| compound | space group | method | result | expt. |
|---|---|---|---|---|
| wurtzite indium(III) antimonide | P6₃mc | DFT (PBE) | formation energy -0.11 eV/atom | InSb (cubic, F-43m): formation enthalpy -30.5 kJ/mol (298 K) |
| InGaAlN3 | Cm | DFT (PBEsol) | computed bandgap energy 1.25 eV | - |